When ScPtPd2 (P4/mmm) is calculated with HSE06 hybrid DFT, the bulk modulus B is 172 GPa.
We ran PET-OMAD-S (machine-learned potential) on NaAuI6 (#2) and found that its bulk modulus B is 10 GPa.
We ran AM05 on NbTe (P63/mmc) and found that its bulk modulus B is 130 GPa.
We ran DFT (PBEsol) on Zr5Pt4Au (#123) (remark: doubtful: the cell is unstable against strain in DFT) and found that its bulk modulus B is 170 GPa.
We ran SevenNet-0 (machine-learned potential) on CrRu3Al2 (#65) and found that its bulk modulus B is 208 GPa.
When TaRuW2Mo2 (#139) is calculated with PET-OMat-S (machine-learned potential), the bulk modulus B is 251 GPa.
When InGaAs2 (P-4m2) (on the lattice of InGaSb2) is calculated with DFT (PBEsol), the bulk modulus B is 17 GPa.
When Mg2Sn2SiO8 (C2/m) is calculated with MACE-MPA-0 (machine-learned potential), the bulk modulus B is 105 GPa.